Crystal; Method; Remark; Result
PtP2(100)/InGaAs2(001) [zincblende (100)] interface; r2SCAN+rVV10 with HSE06 band edges; -; "valence offset (film less substrate) 0.114 eV; conduction offset (film less substrate) 1.31 eV"
NiSi(011) on an AgGaS2(101) substrate; r2SCAN+rVV10 with HSE06 band edges; this method failed a lab check: a barrier's change between two metals on one substrate; "electron barrier 0.847 eV; hole barrier 1.42 eV"